Simulation summary

monoclinic ZrO2 (P21/c), Co on Zr's site, charge -2, spin 3/2, about C1 symmetry, nucleus: Co with 6 O at 2.06 to 2.32 Å, part of the defect and with the most spin by hybrid DFT (HSE06) => Voronoi spin population of the atom 2.769 electrons, PAW-sphere s spin population of the atom 0.008 electrons, p-projected spin magnetization within the atom's PAW sphere 0.011 electrons, d-orbital spin population in the atom's PAW sphere 2.737 electrons
ferroelectric orthorhombic HfO2, Y_Hf, charge 0, spin 1/2, about C1 symmetry, nucleus: Hf with 7 O at 2.09 to 2.21 Å, 2.13 Å from the atom with the most spin by PBEsol on HSE06 geometries (remark: a lower, rearranged state exists; the defect's images may have set the spin's place; the electron may be partly the host's own) => Voronoi spin population of the atom -0.006 electrons
4H-SiC (P63mc), Be on Si's site next to interstitial F, 4H polytype, charge 0, spin 1/2, on the hexagonal site of Si, about Cs symmetry, nucleus: F with 1 C at 1.48 Å and 1 Be at 1.52 Å, part of the defect, 2.29 Å from the atom with the most spin by hybrid DFT (HSE06) => Voronoi spin population of the atom 0.034 electrons, PAW-sphere s spin population of the atom 0.005 electrons, p-projected spin magnetization within the atom's PAW sphere 0.014 electrons
HfSiO4 (I41/amd), P on Si's site next to a vacancy of Hf, charge 0, spin 1/2, about C1 symmetry, nucleus: P with 4 O at 1.50 to 1.56 Å, part of the defect, 4.4 Å from the atom with the most spin by DD-PBE0 on HSE06 geometries (remark: this charge is never the stable one) => Voronoi spin population of the atom 0.000 electrons
Si-I, (Sb_Si + Se_Si) complex, charge 0, spin 1/2, about C3v symmetry, nucleus: Si with 4 Si at 2.34 to 2.36 Å, 5.79 Å from the atom with the most spin, mean of 3 alike by hybrid DFT (HSE06) (remark: probably depends on the cell's size) => Voronoi spin population of the atom 0.005 electrons, PAW-sphere s spin population of the atom 0.002 electrons, p-projected spin magnetization within the atom's PAW sphere 0.001 electrons